{"compound": "2H-MoS2", "space_group": "P63/mmc", "system": "Se on S's site next to interstitial H, 2H polytype, at the measured lattice, charge +1, C3v symmetry, local vibrational mode: the highest of 2, mainly a stretch of S-H", "method": "DFT-r2SCAN", "v = 0 → 1 transition wavenumber in this mode's one-dimensional anharmonic potential [cm⁻¹]": 2310, "anharmonic first-overtone frequency [cm⁻¹]": 4463, "anharmonic fundamental ν01 after H → D isotopic substitution [cm⁻¹]": 1690, "anharmonicity-corrected H/D isotopic wavenumber ratio": 1.367, "relative anharmonic correction to the harmonic frequency [%]": -6.1}